First-principles data

Q: What does r2SCAN+rVV10 give for tetragonal K35PtF39 in P4/m (NM calculation)?
A: The bulk modulus is 29 GPa.

Q: What does r2SCAN+U give for NiCr2GeO6 in R3?
A: The calculated band gap is 2.95 eV.

Task: estimate the r2SCAN result for CoZnGe in P4/nmm.
Answer: net magnetic moment 0.00 μB per atom

Task: estimate the r2SCAN result for tetragonal URh2Ge2 in P4/nmm.
Answer: net magnetic moment 0.00 μB per atom

Task: estimate the r2SCAN result for tetragonal CsCaRh4As4 in P4/mmm.
Answer: bulk modulus 62 GPa

Task: estimate the r2SCAN result for rhombohedral Zr13Co14Sn7Te6 in R3.
Answer: largest atomic moment 1.63 μB, magnetisation 0.00 T and lead of parallel spins over the best other order -3 meV per magnetic atom

Q: What does r2SCAN give for BaAlF5 in P21?
A: The calculated band gap is 8.71 eV.

Q: What does r2SCAN give for cubic Fe2WAl in Fm-3m?
A: The net magnetic moment is 0.00 μB per atom.

Q: What does HSE06 with spin-orbit coupling give for NaBiTe2 in R-3m?
A: The excess of the least direct gap over the band gap by HSE06 with spin-orbit coupling is 0.10 eV and the narrowing of HSE06's band gap by spin-orbit coupling is 0.88 eV.

Q: What does r2SCAN give for UCo4B in P6/mmm?
A: The net magnetic moment is 0.22 μB per atom.

Q: What does r2SCAN+U give for Fe2(AsO4)Cl in I41/a?
A: The largest atomic moment is 3.45 μB, the magnetisation is 0.00 T and the lead of parallel spins over the best other order is -20 meV per magnetic atom.

Task: estimate the r2SCANh result for rhombohedral K3Na(NO3)4 in R-3.
Answer: volume 15.1 Å³ per atom